Simulation summary

r²SCAN+rVV10 predicts that OH on unpassivated, bare Cu(110) (coverage 0.93 × 10¹⁴ cm⁻², molecular state) has a shortest bond from adsorbate O to surface Cu of 1.93 Å and a largest change in O-H bond length on adsorption of -0.010 Å.
r²SCAN+rVV10 predicts that the removal of one surface atom as Nb(g) on initially clean Nb(110) after adsorption of 6.5 F atoms per nm² (simulation cell with a 0.92 nm² cross-section parallel to the surface) (remark: not checked against measurements; an upper bound) has a removal energy (at the easiest site found, with any ligands taken from the surface) of 8.05 eV.
PBEsol on HSE06 geometries predicts that a sulfur substitutional on oxygen adjacent to a strontium substitutional on hafnium (S$_{\mathrm{O}}$–Sr$_{\mathrm{Hf}}$) in monoclinic hafnium dioxide (space group No. 14) (charge -1, spin 1/2, on the O site with 3 Hf at a mean 2.08 Å, about C1 symmetry, nucleus: O with 3 Hf at 2.09 to 2.15 Å, 2.56 Å from the atom with the most spin) (remark: this charge is never the stable one; the sign means little, as η is near 1) has a quadrupole coupling eQVzz/h of ¹⁷O of 1.14 MHz.
LAK ΔSCF on r²SCAN geometries gives an O atom (neighbours Zn at 1.95 Å (which has 4 O), Ga at 2.07 Å (5 O), In at 2.21 Å (6 O), In at 2.29 Å (6 O); 3.53 Å from the defect) at an O vacancy holding one H (charge +1; as H on metal; the missing O was bonded to 2 Ga and 1 Zn; nearest metals Ga at 1.7 Å, Zn at 2.1 Å, Ga at 2.8 Å, Zn at 2.9 Å and In at 3.4 Å) in amorphous In-Ga-Zn oxide (In:Ga:Zn = 2:1:2) (remark: not checked against measurements; a learned potential made the glass; includes a lasting rearrangement of the glass; without the cell's charged background, about 0.2 eV higher per unit of positive charge) a core-level O 1s binding-energy shift (relative to its element's mean in the defect-free film) of 0.15 eV.
r²SCAN gives a germanium substitutional on silicon adjacent to a phosphorus substitutional on silicon (Ge$_{\mathrm{Si}}$–P$_{\mathrm{Si}}$) in β-trisilicon tetranitride (μ$_{tot}$(q = 0) = 1 μB, μ$_{tot}$(q = -1) = 0 μB, q = -1 in a metastable atomic configuration) (remark: one charge is never the lowest (negative U); such values missed their lab check) an emission width at 0 K (hole capture at charge -1) of 0.64 eV.
HSE06-D3(BJ)//r²SCAN+rVV10 gives the etch step (*NH)2(*O)SiF + HF(g) + NH3(g) → (*NH)2SiF2 + *OH + NH3(g) (HF breaking the Si-O back bond, with NH3 as the proton's relay; NH in place of two of the site's O neighbours) on α-cristobalite SiO$_2$ cut along the (101) plane and hydroxylated to 4.9 Q³ Si–OH groups per nm² (computational cell spanning 1.63 nm² in the surface plane) (remark: r2SCAN+rVV10 missed its lab check on barriers; a higher saddle may lie on the way; the products lie above the transition state; the saddle covers only a later part of the step) a transition-state energy (relative to the separated reactants) of -0.31 eV.
PBEsol gives the band of the bend of OH bonded to Ga (the lower in wavenumber of 2 such; one mode per cell) at the reacting site before the step O-GaMe2* + H2O → O-GaMe(OH)* + CH4 (earlier: GaMe3 binds at O-H and loses Me as CH4) on amorphous InGaZnO$_4$ surface with 6.9 OH groups per nm² (cell covering 1.2 square nanometres) (remark: such values missed their lab check in r2SCAN+rVV10; one small patch, and a learned potential made the glass; noisy force constants) a harmonic wavenumber of 810 cm-1.
PBEsol gives Pbcn-phase HfO$_2$ with Eu substituting 6.25% of the cations, compensated by O vacancies at 1.56% of O sites (stress-free, Hf$_{30}$Eu$_2$O$_{63}$ SQS supercell, one configuration) (remark: not checked against measurements) an energy relative to the polar Pca21 phase of 82.0 meV per formula unit.
r²SCAN predicts that polar o-Hf$_{0.5}$Zr$_{0.5}$O$_2$ with 6.25% of the cations replaced by Sn ((111)-oriented film at 0% biaxial strain, single Hf$_{15}$Zr$_{15}$Sn$_2$O$_{64}$ special quasirandom structure, lowest unconstrained polarization-switching path found for 32 formula units) (remark: not checked against measurements) has a switching barrier of 54.4 meV per formula unit.
rev-vdW-DF2 with spin-orbit coupling gives a bilayer of WSiGeN4 (N-Si-N-W-N-Ge-N from the bottom) on WSiGeN4 (N-Ge-N-W-N-Si-N from the bottom) in AbBcBbA BcCaCcB stacking (sites lettered from the bottom, anions in capitals) (remark: not checked against measurements) a valence band maximum relative to the vacuum above (at 0.03 of the way from Γ to K) of -5.559 eV, a share of the valence band maximum on layer 1 from the bottom of 95 %, a share of the valence band maximum on layer 2 from the bottom of 5 %, a conduction band minimum relative to the vacuum above (at K) of -4.088 eV, a share of the conduction band minimum on layer 1 from the bottom of 0.00 % and a share of the conduction band minimum on layer 2 from the bottom of 100 %.
rev-vdW-DF2 predicts that the reaction MoOCl$_3$* + B* → MoOCl$_2$* + BCl* on Mo(110) precovered with 23.2 B per nm² (1.12 nm² of surface per periodic cell) (remark: this method missed its lab check on clean surfaces' barriers) has an activation barrier from the separately adsorbed reactants of 0.88 eV.
transition-state theory on rev-vdW-DF2//r²SCAN+rVV10 predicts that the reaction Cl* + H* → HCl(g) (recombinative desorption) at two top atoms that face each other across a trough (In-Cl and As-H) on otherwise clean InAs(110) (1.57 nm² cell) (remark: r2SCAN+rVV10 missed its lab check on barriers; the products lie above the transition state) has a log10 of the rate constant of crossing the barrier in s⁻¹ (400 °C) of 9.6, a log10 of the rate constant of crossing the barrier in s⁻¹ (550 °C) of 10.1 and a log10 of the rate constant of crossing the barrier in s⁻¹ (700 °C) of 10.5.
rev-vdW-DF2 predicts that a single Mg adatom on bare NiAl(110) (remark: the same calculation in r2SCAN+rVV10 missed its lab check on metal adatoms) has an adsorption energy from the free atom (negative if bound) of -1.613 eV.
harmonic transition-state theory on RPBE//rev-vdW-DF2 predicts that the reaction W(CH3)* → W* + CH3* on Si-terminated tetragonal WSi2(112) precovered with 4.8 CH per nm² (1.24 nm² cell) (remark: the surface itself rearranges; only an estimate, as no saddle converged) has a log10 of the forward rate constant in s⁻¹ (200 °C) of -4.7, a log10 of the forward rate constant in s⁻¹ (300 °C) of -1.8 and a log10 of the forward rate constant in s⁻¹ (400 °C) of 0.2.
ωB97X-D3(BJ) predicts that the product complex (PC) for the ligand exchange BCl$_2$CH$_3$(g) + Al(CH$_3$)$_3$(g) → BCl(CH$_3$)$_2$(g) + Al(CH$_3$)$_2$Cl(g) (spin-zero state) has a Al-Cl distance (bond that the reaction forms) of 2.29 Å and a Al-Cl Mayer bond order (bond that the reaction forms) of 0.64.
rev-vdW-DF2 gives the reaction HI* + O* → OH* + I* on Si-terminated ZrSi2(021) (axes c < a < b) a I-H distance in the transition state (breaking bond) of 1.74 Å, a H-O distance in the transition state (forming bond) of 1.50 Å, a magnitude of the transition state's imaginary frequency (rigid slab) of 95 cm-1, a net Bader charge on the adsorbate in the transition state of -1.43 e and a zero-point correction to the forward barrier of -0.02 eV.
r²SCAN+rVV10 gives a single Au adatom on Ir(111) under 1.5% of biaxial compression a distance to the nearest Ir atom (at its lowest site) of 2.68 Å, a height above the clean surface's outermost atom (at its lowest site) of 2.18 Å, a Bader charge (at its lowest site) of -0.06 e, a magnitude of its Hirshfeld spin moment (at its lowest site) of 0.00 μB and an energy in the hcp hollow less that in the fcc hollow of 0.073 eV.
r²SCAN on HSE06 geometries predicts that a molybdenum substitutional on silicon (Mo$_{\mathrm{Si}}$) in beta-carborundum (3C polytype, charge +1, spin 1/2, about D2d symmetry, nucleus: Mo with 4 C at 1.98 Å, part of the defect and with the most spin) (remark: transition-metal guests' couplings missed their lab check; the orbital term is left out, and may be large) has an isotropic ⁹⁵Mo hyperfine coupling a of 56.1 MHz and an axial ⁹⁵Mo hyperfine coupling b (A∥ = a + 2b) of 23.6 MHz.
r²SCAN+rVV10 predicts that a free-standing (100) slab of antipolar orthorhombic (Pbca) Hf$_{0.5}$Zr$_{0.5}$O$_2$ with 6 cation layers (Miller indices w.r.t. a = 10.0, b = 5.2, c = 5.1 Å, alternating Hf/Zr planes, 1×(3O→2N) per face, 27 Å² cell) (remark: not checked against measurements) has a spacing between cation layers 1 and 2 (counted from the face with the higher vacuum level) of 2.294 Å, a spacing between cation layers 2 and 3 (counted from the face with the higher vacuum level) of 2.680 Å, a spacing between cation layers 3 and 4 (counted from the face with the higher vacuum level) of 2.312 Å, a spacing between cation layers 4 and 5 (counted from the face with the higher vacuum level) of 2.689 Å and a spacing between cation layers 5 and 6 (counted from the face with the higher vacuum level) of 2.112 Å.
r²SCAN gives a carbon interstitial (C$_{\mathrm{i}}$) in Ni$_2$Al$_3$ (space group No. 164) (another low-energy site, C next to 5 Al, host Ni displaced off lattice sites, 0.71 Å from the nearest ideal Ni site) (remark: rough, from a coarse k-mesh) a relaxation volume of -0.7 Å³.
r²SCAN gives InP (indium(III) phosphide) (space group No. 186) (wurtzite, (10-10)[-12-10] shear, all other stress components relaxed) (remark: this method missed its lab check) an ideal shear strength (first peak of the true stress) of 5.89 GPa and a ratio of the ideal strength to the shear modulus of 0.173.
r²SCAN ΔSCF on r²SCAN+rVV10 geometries gives a surface Co atom (bonded to H and 9 Co, and to Si of the adsorbate; 0.1 Å above the adsorbate-free surface's top heavy atom; one of 4 alike) beside intact adsorbed Si2H6 on clean (0001) surface of cobalt (coverage 1.19 × 10¹⁴ cm⁻²) (remark: its lab check passed, but had no case like this; partly dissociated, with a bond stretched by over 18%; its calibration, in a metal, may not carry over; at best metastable, as a reacted form is lower; about the mean of a spin-split line) a core-level Co 2p3/2 binding energy (from the Fermi level, calibrated to one measured line) of 778.46 eV.
transition-state theory with Eckart tunneling on PBE0-D3(BJ)//ωB97X-D3(BJ) gives the gas-phase oxidative addition CuCp + SiH2Cl2 → CuH(SiHCl2)Cp (remark: the same calculation in ωB97M-V missed its lab check on rates; part of the path wasn't followed, so the barrier may be higher; needs a change of spin, so may be far slower; may be far slower at low pressure; a path in another spin may be far faster) a log10 of the rate constant in cm³ molecule⁻¹ s⁻¹ (100 °C, triplet path, high-pressure limit) of -32.5, a log10 of the rate constant in cm³ molecule⁻¹ s⁻¹ (200 °C, triplet path, high-pressure limit) of -28.4, a log10 of the rate constant in cm³ molecule⁻¹ s⁻¹ (300 °C, triplet path, high-pressure limit) of -25.7 and a log10 of the rate constant in cm³ molecule⁻¹ s⁻¹ (400 °C, triplet path, high-pressure limit) of -23.7.
PBEsol ΔSCF on r²SCAN+rVV10 geometries gives a C atom (in C14H18Ru; bonded to 2 H and 2 C; one of 2 alike) of reacted Ru(EtCp)2 (rearranged) on clean (0001) surface of ruthenium (coverage 0.99 × 10¹⁴ cm⁻²) (remark: its lab check passed, but had no case like this; other products may be lower; the hole is probably overscreened in this small cell; a charge-transfer final state, so the main line may lie higher) a core-level C 1s binding energy (from the Fermi level, calibrated to one measured line) of 285.56 eV.
r²SCAN gives a Ga atom (bonded to 4 O at 1.83 to 1.90 Å) in non-crystalline In–Ga–Zn oxide with [In]:[Ga]:[Zn] = 1:4:1 (quenched structure 8, no defects) (remark: such values missed their lab check; a learned potential made the glass) a quadrupole coupling C_Q of ⁷¹Ga of 11.8 MHz and a field-gradient asymmetry η of 0.77.
PBE0-D3(BJ) on r²SCAN+rVV10 geometries predicts that one NH3 molecule in non-crystalline TiSi$_2$O$_6$ (most stable site in a single supercell, center 2.42 Å from the nearest unperturbed host atom, shortest guest–host distance d(H–O) = 2.17 Å) (remark: not checked against measurements; a learned potential made the glass; bonds of the glass change) has a solution energy (from the free gas, negative if bound) of -1.09 eV.
PBEsol (partly with r²SCAN force constants) + T-matrix and Boltzmann transport gives interstitial Al in BN (space group F-43m) (charge +1, no free-carrier scattering, 1e20 defects/cm³) (remark: the same calculation in r2SCAN missed its lab check on dopants that give free carriers; the defect's scattering is probably a little low; from a small supercell, whose images affect the defect strongly) a lattice thermal conductivity at 300 K (free paths limited by boundaries to 20 nm) of 48.1 W/(m K), a lattice thermal conductivity at 300 K (free paths limited by boundaries to 100 nm) of 95.4 W/(m K) and a lattice thermal conductivity at 300 K (free paths limited by boundaries to 1000 nm) of 137 W/(m K).
PBEsol ΔSCF on r²SCAN geometries gives a carbon substitutional on oxygen adjacent to a hafnium substitutional on gallium (C$_{\mathrm{O}}$–Hf$_{\mathrm{Ga}}$) in β-gallia (charge -1, on the Ga site with 6 O at 1.94 to 2.08 Å and the O site with 4 Ga at 1.87 to 2.08 Å, atom: Ga with 1 C at 1.92 Å and 5 O at 1.93 to 2.48 Å, 1.9 Å from the defect) (remark: such values missed their lab check, which had only other elements) a core-level Ga 2p binding-energy shift (relative to the same site in the perfect crystal) of -1.00 eV and a core-level Ga 2p binding-energy shift (relative to the mean over Ga's sites in the perfect crystal) of -1.07 eV.
r²SCAN gives CdTe (cadmium(II) telluride) (space group No. 216) (under (001)[100] shear, all other stress components relaxed) a lowest phonon frequency (over a small supercell's wavevectors without the translations, negative if imaginary, at 25.8% shear strain) of 0.69 THz.
rev-vdW-DF2 predicts that the band of the W-C stretch of CH bonded to two C and W (mixed with the skeletal bend at CH bonded to two C and W; skeletal bend at C bonded to two C, N and two W; the higher in wavenumber of 2 such; one mode per cell) at the reacting site after the step aniline → NHPh* + H* (aniline dissociates at a bond to H) on bare W(110) (1.1 nm² cell) (remark: such values missed their lab check in r2SCAN+rVV10; the product may have lower forms) has a harmonic wavenumber of 524 cm-1.
ωB97M-V//ωB97X-D3(BJ) gives the bimolecular gas-phase exchange TaH$_3$Cl$_2$ + SiH$_4$ → TaH$_4$Cl + SiH$_3$Cl (remark: not checked against measurements; the saddle lies below the separated products) an activation enthalpy at 298 K (from separated reactants, singlet path) of 80.0 kJ/mol.
PBEsol predicts that a single Sn adatom at a type-A step edge (square microfacet) of Rh(111) has an energy at the step's foot relative to the terrace of -1.070 eV.